Computed values

formula, case, theory, remark, C_Q (e²qQ/h) of ²H [MHz], asymmetry ηQ of the quadrupole coupling tensor
amorphous InGaZnO4, "H atom (neighbours In at 1.78 Å (which has 4 O), In at 2.06 Å (5 O); nearest O at 2.45 and 2.71 Å) at an O vacancy holding two H (charge +2; as one H on metal and a hydroxyl; the missing O was bonded to 3 In; nearest metals In at 2.0 Å, In at 2.1 Å, In at 2.3 Å, Zn at 3.1 Å and In at 3.2 Å)", r²SCAN, "such values missed their lab check, which had only other elements; a learned potential made the glass", 0.061, 0.19